DFT results

* Co (0001), bare, reaction Ru(EtCp)2 → C14H17Ru* + H* (by C-H scission; Ru(EtCp)2 = bis(ethylcyclopentadienyl)ruthenium) at a full inhibitor layer of acetylacetone (enol) (bound by Hacac → C5H7O2* + ½ H2; 2.7 per nm²), less one molecule per cell,, in-plane cell area 1.47 nm²: r2SCAN+rVV10 (remark: an unconfirmed saddle; the inhibitors move aside, over an unknown barrier) reacting C-H distance at the transition state 1.52 Å, reacting H-Co distance at the transition state 1.54 Å, reacting C-Co distance at the transition state 1.95 Å
* W (110), bare, reaction HfCp(NMe2)3 → C11H22HfN3* + H* (by C-H scission; HfCp(NMe2)3 = (cyclopentadienyl)tris(dimethylamido)hafnium) at a full inhibitor layer of bis(dimethylamino)dimethylsilane (bound by SiMe2(NMe2)2 → SiC4H12N* + C2H6N*; 1.3 per nm²), in-plane cell area 1.48 nm²: r2SCAN+rVV10 (remark: the inhibitors move aside, over an unknown barrier) reacting C-H distance at the transition state 1.47 Å, reacting H-W distance at the transition state 2.30 Å, reacting C-W distance at the transition state 2.36 Å
* Ru (0001), bare, reaction Hf(NMe2)4 → C8H23HfN4* + H* (by C-H scission; Hf(NMe2)4 = tetrakis(dimethylamido)hafnium) at a full inhibitor layer of benzenethiol (bound by PhSH → C6H5* + S* + ½ H2; 1.9 per nm²), in-plane cell area 1.57 nm²: r2SCAN+rVV10 (remark: the inhibitors move aside, over an unknown barrier) reacting C-H distance at the transition state 1.53 Å, reacting H-Ru distance at the transition state 2.17 Å, reacting C-Ru distance at the transition state 3.47 Å
* Cu (111), bare, reaction RuCp2 → C10H9Ru* + H* (by C-H scission; RuCp2 = bis(cyclopentadienyl)ruthenium) at a full inhibitor layer of butanethiol (bound by BuSH → C4H9S* + ½ H2; 6.1 per nm²), less one molecule per cell,, in-plane cell area 1.48 nm²: r2SCAN+rVV10 reacting C-H distance at the transition state 1.72 Å, reacting H-Cu distance at the transition state 1.57 Å, reacting C-Cu distance at the transition state 2.09 Å
* bare Mo(110), reaction Ru(EtCp)2 → C14H17Ru* + H* (by C-H scission; Ru(EtCp)2 = bis(ethylcyclopentadienyl)ruthenium) at a full inhibitor layer of bis(dimethylamino)dimethylsilane (bound by SiMe2(NMe2)2 → SiC6H17N2* + ½ H2; 2.0 per nm²), 1.54 nm² cell: r2SCAN+rVV10 (remark: an unconfirmed saddle; the inhibitors move aside, over an unknown barrier) reacting C-H distance at the transition state 1.40 Å, reacting H-Mo distance at the transition state 1.84 Å, reacting C-Mo distance at the transition state 2.50 Å
* clean (100) surface of TiN, reaction Mo(cht)(CO)3 → C10H7MoO3* + H* (by C-H scission, on the surface's metal atoms; Mo(cht)(CO)3 = tricarbonyl(cycloheptatriene)molybdenum) at a full inhibitor layer of butanal (bound by butanal → C4H7O* + ½ H2; 5.6 per nm²), in-plane cell area 1.78 nm²: r2SCAN+rVV10 reacting C-H distance at the transition state 1.89 Å, reacting H-Ti distance at the transition state 1.92 Å, reacting C-Ti distance at the transition state 4.16 Å